DFT results

Q: What does TASK give for Nb2Mg3O8 in R-3m, #166?
A: The calculated band-gap energy is 5.43 eV.

Q: What does DFT (r2SCAN) give for ordered Ga0.125Al0.875N in Cmmm, #65 ((001)-plane biaxial strain: +1%)?
A: The distance from Al to its farthest first-shell neighbor is 2.067 Å and the (001) out-of-plane strain is -0.263 %.

Task: estimate the DFT (r2SCAN) result for PtHfSi in Imm2, #44.
Answer: transverse acoustic velocity vT in polycrystalline form 2.524 km s⁻¹ and ΘD (elastic) 330.2 K

Task: estimate the PET-MAD-S 1.6+D3(BJ) (machine-learned potential) result for YAsS2 in Cm, #8.
Answer: lowest ω_opt(Γ) (< 0 if imaginary) 62.56 cm⁻¹